Formula, Symmetry, Functional, Result
TiZr2Pb3O9, Cm, DFT (r2SCAN), elastic constant (C44) 69.3 GPa; elastic constant (C55) 67.9 GPa; elastic constant (C66) 24.8 GPa; elastic constant (C15) 1.5 GPa; elastic constant (C25) 9.3 GPa; elastic constant (C35) 20.0 GPa
Sr5B3O9Cl, C222_1, DFT (r2SCAN), elastic constant (C11) 171 GPa; elastic constant (C12) 47.6 GPa; elastic constant (C13) 59.4 GPa; elastic constant (C22) 110 GPa; elastic constant (C23) 55.4 GPa; elastic constant (C33) 126 GPa
FeP3O9, Cc, r2SCAN+U and HSE06, elastic constant (C46) 0.8 GPa
AgTaP4O13, P2_12_12_1, DFT (r2SCAN), elastic constant (C44) 13.9 GPa; elastic constant (C55) 37.6 GPa; elastic constant (C66) 38.6 GPa
SnAg2BaSe2S2, C2, r2SCAN+rVV10 and r2SCAN, elastic constant (C44) 17.7 GPa; elastic constant (C55) 15.6 GPa; elastic constant (C66) 12.2 GPa; elastic constant (C15) -12.4 GPa; elastic constant (C25) -2.8 GPa; elastic constant (C35) -9.1 GPa
beta-In2CdSe4, I-4, r2SCAN+rVV10 and r2SCAN, elastic constant (C11) 44.5 GPa; elastic constant (C12) 26.1 GPa; elastic constant (C13) 28.5 GPa; elastic constant (C33) 47.1 GPa; elastic constant (C44) 24.4 GPa; elastic constant (C66) 23.5 GPa
Ag2TeSe2S, Cc, r2SCAN+rVV10 and r2SCAN, elastic constant (C11) 43.6 GPa; elastic constant (C12) 25.4 GPa; elastic constant (C13) 9.6 GPa; elastic constant (C22) 73.1 GPa; elastic constant (C23) 22.4 GPa; elastic constant (C33) 29.7 GPa
RuLaCa2O6, Pc, r2SCAN and HSE06, elastic constant (C44) 67.8 GPa; elastic constant (C55) 54.3 GPa; elastic constant (C66) 75.5 GPa; elastic constant (C15) -2.1 GPa; elastic constant (C25) 14.7 GPa; elastic constant (C35) -14.1 GPa
GaAgSe2, P-4m2, r2SCAN+rVV10 and r2SCAN, elastic constant (C11) 95.1 GPa; elastic constant (C12) 30.8 GPa; elastic constant (C13) 53.3 GPa; elastic constant (C33) 90.2 GPa; elastic constant (C44) 17.9 GPa; elastic constant (C66) 7.9 GPa
In2S5, Cc, r2SCAN+rVV10 and r2SCAN, elastic constant (C11) 62.1 GPa; elastic constant (C12) 15.2 GPa; elastic constant (C13) 23.9 GPa; elastic constant (C22) 43.8 GPa; elastic constant (C23) 25.5 GPa; elastic constant (C33) 42.9 GPa
Mg3CaSi4O12, C2, DFT (r2SCAN), elastic constant (C44) 83.3 GPa; elastic constant (C55) 44.7 GPa; elastic constant (C66) 70.6 GPa; elastic constant (C15) 27.0 GPa; elastic constant (C25) 21.0 GPa; elastic constant (C35) 31.7 GPa
Pt2CaSr7O12, R32, DFT (r2SCAN), elastic constant (C11) 172 GPa; elastic constant (C12) 72.6 GPa; elastic constant (C13) 66.9 GPa; elastic constant (C33) 229 GPa; elastic constant (C44) 64.1 GPa; elastic constant (C14) 7.1 GPa
monoclinic Ga2S3, Cc, DFT (r2SCAN), elastic constant (C46) -2.1 GPa
La3Gd5O12, I212121, r2SCAN and HSE06, elastic constant (C11) 190 GPa; elastic constant (C12) 106 GPa; elastic constant (C13) 107 GPa; elastic constant (C22) 187 GPa; elastic constant (C23) 106 GPa; elastic constant (C33) 191 GPa
C2H8Cl2MnN4O2, Iba2, r2SCAN+rVV10 and HSE06, elastic constant (C44) 6.5 GPa; elastic constant (C55) 4.5 GPa; elastic constant (C66) 18.6 GPa
orthorhombic ZnGeN2, Pna21, DFT (r2SCAN), elastic constant (C11) 334 GPa; elastic constant (C12) 130 GPa; elastic constant (C13) 90.1 GPa; elastic constant (C22) 325 GPa; elastic constant (C23) 97.9 GPa; elastic constant (C33) 382 GPa
GaSiAsTe, P3m1, r2SCAN+rVV10 and r2SCAN, elastic constant (C11) 114 GPa; elastic constant (C12) 25.0 GPa; elastic constant (C13) 13.2 GPa; elastic constant (C33) 25.0 GPa; elastic constant (C44) 9.7 GPa; elastic constant (C14) -5.5 GPa
InLaGeS4, P2_1, r2SCAN+rVV10 and r2SCAN, elastic constant (C44) 10.6 GPa; elastic constant (C55) 16.8 GPa; elastic constant (C66) 13.7 GPa; elastic constant (C15) -11.8 GPa; elastic constant (C25) 0.3 GPa; elastic constant (C35) 3.1 GPa
defect chalcopyrite HgGa2Te4, I-4, r2SCAN+rVV10 and r2SCAN, elastic constant (C16) 0.0 GPa
InAgS2, Pna2_1, DFT (r2SCAN), elastic constant (C44) 13.9 GPa; elastic constant (C55) 12.2 GPa; elastic constant (C66) 14.1 GPa
HgOHF, P2_12_12_1, DFT (r2SCAN), elastic constant (C11) 69.5 GPa; elastic constant (C12) 34.3 GPa; elastic constant (C13) 39.0 GPa; elastic constant (C22) 47.3 GPa; elastic constant (C23) 31.5 GPa; elastic constant (C33) 106 GPa
Rb3SbS3, P2_13, r2SCAN+rVV10 and r2SCAN, elastic constant (C11) 29.4 GPa; elastic constant (C12) 11.2 GPa; elastic constant (C44) 8.2 GPa
RhPdCo2O6, R3, r2SCAN+U and HSE06, elastic constant (C11) 357 GPa; elastic constant (C12) 165 GPa; elastic constant (C13) 164 GPa; elastic constant (C33) 287 GPa; elastic constant (C44) 125 GPa; elastic constant (C14) -13.8 GPa
VTaAg6S8, P-4m2, r2SCAN+rVV10 and r2SCAN, elastic constant (C11) 39.0 GPa; elastic constant (C12) 28.1 GPa; elastic constant (C13) 12.4 GPa; elastic constant (C33) 54.8 GPa; elastic constant (C44) 5.4 GPa; elastic constant (C66) 21.1 GPa
AlZnAsSe, R3m, DFT (r2SCAN), elastic constant (C11) 128 GPa; elastic constant (C12) 44.7 GPa; elastic constant (C13) 36.9 GPa; elastic constant (C33) 138 GPa; elastic constant (C44) 32.8 GPa; elastic constant (C14) -11.8 GPa
Rb2Se3, Cmc21, r2SCAN+rVV10 and r2SCAN, elastic constant (C11) 33.5 GPa; elastic constant (C12) 14.6 GPa; elastic constant (C13) 9.7 GPa; elastic constant (C22) 28.2 GPa; elastic constant (C23) 11.0 GPa; elastic constant (C33) 27.0 GPa
SnAu2SrSe4, I222, r2SCAN+rVV10 and r2SCAN, elastic constant (C11) 69.3 GPa; elastic constant (C12) 17.1 GPa; elastic constant (C13) 31.0 GPa; elastic constant (C22) 47.4 GPa; elastic constant (C23) 21.9 GPa; elastic constant (C33) 32.7 GPa
TiSrGe2O7, C2, DFT (r2SCAN), elastic constant (C11) 250 GPa; elastic constant (C12) 74.9 GPa; elastic constant (C13) 100 GPa; elastic constant (C22) 146 GPa; elastic constant (C23) 101 GPa; elastic constant (C33) 210 GPa
Mo3AlSr6O14, C2, r2SCAN+U and HSE06, elastic constant (C11) 240 GPa; elastic constant (C12) 104 GPa; elastic constant (C13) 89.0 GPa; elastic constant (C22) 255 GPa; elastic constant (C23) 102 GPa; elastic constant (C33) 242 GPa
Al4CdP4Se, R3m, DFT (r2SCAN), elastic constant (C11) 144 GPa; elastic constant (C12) 51.3 GPa; elastic constant (C13) 44.7 GPa; elastic constant (C33) 166 GPa; elastic constant (C44) 33.9 GPa; elastic constant (C14) -11.7 GPa
Cd4OS3, Pmn2_1, DFT (r2SCAN), elastic constant (C11) 92.7 GPa; elastic constant (C12) 60.9 GPa; elastic constant (C13) 54.6 GPa; elastic constant (C22) 93.4 GPa; elastic constant (C23) 54.8 GPa; elastic constant (C33) 101 GPa
Bi6ZnO8(SO4)2, C2, DFT (r2SCAN), elastic constant (C46) -3.0 GPa